Computed values

high tridymite (SiO$_2$), +1.5% shear strain between [1-100] and [11-20]; revPBE+D3(BJ); m$_e$* 3.76 m₀ [experiment: SiO2 (amorphous): electron mass = 0.5 m_e (film, tunnelling effective mass, thermally grown thin oxide, Fowler-Nordheim tunnelling)]
MgCl2 in P42/mnm, -2% biaxial strain in the (001) plane; SCAN; m$_e$* 0.38 m₀
Ag$_2$TaSbO$_6$ in R-3; DFT-PBE; m$_e$* 0.29 m₀
W3MoSe5Te3 in Pm, +1.8% shear strain between [010] and [001]; DFT-PBE (remark: doubtful); m$_e$* 0.55 m₀
ordered Ga$_{0.6}$Al$_{0.4}$N in R3m, -0.75% biaxial strain in the (0001) plane; BLYP+D3(BJ); m$_e$* 0.24 m₀
ordered Sc$_{0.5}$Al$_{0.5}$N in P3m1; DFT-PBEsol; m$_e$* 1.03 m₀
Al$_3$Sb$_2$Bi in I-4m2; DFT-PBE; m$_e$* 0.04 m₀
Cu2InGaO4 in P2/m; DFT-PBE; m$_e$* 0.46 m₀
Sn$_3$S$_5$Se in Cm, +0.75% shear strain between [100] and [010]; PBE+D3(BJ) (remark: doubtful); m$_e$* 0.37 m₀
gallium aluminum oxide GaAlO$_3$ in Cm, +2% biaxial strain in the (100) plane; BLYP+D3(BJ); m$_e$* 0.32 m₀
indium vanadium carbide InVC$_2$ in P6$_3$mc; DFT-PBEsol; m$_e$* 0.93 m₀
CTi3O8 in P3m1; GFN1-xTB (tight binding) (remark: doubtful); m$_e$* 2.09 m₀
MgCdW2O8 in P2, +1.2% uniaxial strain along [001]; MS2; m$_e$* 2.87 m₀
magnesium tin oxide MgSnO$_2$ in Imma, -3.6% uniaxial strain along [010], other dimensions held; r2SCAN+D3(BJ) (remark: doubtful); m$_e$* 0.92 m₀
ordered Ge$_{1.5}$Si$_{1.5}$N$_4$ in R3; DFT-PBE; m$_e$* 0.36 m₀
GeTi$_3$O$_8$ in C2; PW91 (remark: doubtful); m$_e$* 1.29 m₀
Mg$_3$Zn$_5$S$_4$Se$_4$ in Pm, -0.75% uniaxial strain along [010]; DFT-PBEsol; m$_e$* 0.16 m₀
W4Se7Te in P3m1, +1.5% biaxial strain in the (0001) plane; GFN1-xTB (tight binding); m$_e$* 0.67 m₀
HfZrNi$_2$Sn$_2$ intermetallic in R3m; SCAN; m$_e$* 0.53 m₀
Hg$_2$B$_2$O$_5$ in P-1; mBJ; m$_e$* 0.88 m₀
Mg4ZnO5 in R-3m, +3% biaxial strain in the (10-10) plane, other dimensions held; DFT-PBE; m$_e$* 0.32 m₀
BaSrHf2O6 in P4/mmm, #123, +2% uniaxial strain parallel to [110]; GLLB-SC; m$_e$* 0.56 m₀
Y2ScGaN4 in P4mm, on the lattice of Y2ScInN4; DFT (LDA); m$_e$* 0.20 m₀
YLuAl6O12 in P1, no. 1; DFT-r2SCAN; m$_e$* 0.43 m₀
Bi2InSbS6, sheet; r2SCAN+D3(BJ); m$_e$* 0.22 m₀
magnesium zinc tungsten oxide MgZnW$_2$O$_8$ in P2, -2.4% uniaxial strain along [001]; DFT-PBE; m$_e$* 1.48 m₀
PbGe$_2$SiSe$_5$ in Cm; GLLB-SC; m$_e$* 0.46 m₀
ScInSi$_2$O$_7$ in C2; DFT (LDA); m$_e$* 0.54 m₀
ordered MoS$_{1.5}$Te$_{0.5}$ in Pmn2$_1$; PBE+D3(BJ) (remark: doubtful); m$_e$* 0.53 m₀
BaHI in P4/nmm, +3.38% shear strain between [100] and [001]; DFT (LDA); m$_e$* 0.45 m₀
ordered Ti$_{0.5}$Hf$_{0.5}$O$_2$ in Cmmm, +1.6% biaxial strain in the (001) plane, other dimensions held; GLLB-SC; m$_e$* 1.24 m₀
ordered Sn$_{0.25}$Si$_{0.75}$O$_2$ in C2/m; vdW-DF-C09; m$_e$* 0.36 m₀